First-principles data

formula	theory	remark	valence band discontinuity [eV]	conduction band offset (CBO) [eV]
AlInAs2 on GaInAs2 at +0.25% strain, cation first	VASP (LAK)	positive if it keeps its carrier in the second material	0.252	0.626
anion-first MgZnSe2-on-Ga3InAs4 heterojunction at a strain of +0%	HSE06 with PBE spin-orbit shift and PBE potential alignment	positive if it keeps its carrier in the second material	1.05	0.903